According to optB88-vdW//rev-vdW-DF2, the reaction SiBr3N(CH3)2* → N(CH3)2* + SiBr3* on Si-terminated tetragonal WSi2(112) (remark: the same calculation in rev-vdW-DF2 missed its lab check; the saddle is mainly another motion than the bond's breaking; further bonds break past the saddle) has an activation barrier from the adsorbed reactant of 0.74 eV and an energy of the transition state relative to the gas-phase reactant of -0.39 eV.
At the optB88-vdW//rev-vdW-DF2 level, Mo(NH2)Cl4* → Mo(NH2)Cl3* + Cl* on the Mo/N-terminated β-Mo2N(001) surface (remark: the same calculation in rev-vdW-DF2 missed its lab check) shows an activation barrier from the adsorbed reactant of 0.24 eV.
According to optB88-vdW//rev-vdW-DF2, the reaction Mo(C6H6)* → Mo* + C6H6* on Mo(110) precovered with 10.7 O per nm² (1.12 nm² cell) (remark: the same calculation in rev-vdW-DF2 missed its lab check on clean surfaces' barriers; the layer has a lower arrangement that the search missed; only an estimate, as no saddle converged) has an activation barrier from the adsorbed reactant of 2.03 eV.
According to r2SCAN+rVV10//rev-vdW-DF2, SiH3OC(CH3)(CHC(CH3)(O))(a) fragmentation to acac(a) + SiH3(a) on (111)-oriented CoSi2 with a terminating layer of Si (acac: acetylacetonate) (remark: the same calculation in rev-vdW-DF2 missed its lab check; a lower, chelated state may have been missed) has an activation barrier from the adsorbed reactant of 0.86 eV.